crystal	space group	system	method	substitution energy [eV]
Fe3Si	Fm-3m	Au substituting for Si, 1 in 8	PET-OMat-S (machine-learned potential)	2.74
rock-salt barium polonide	-	Rb_Ba defect, 1 in 16	r2SCAN	2.77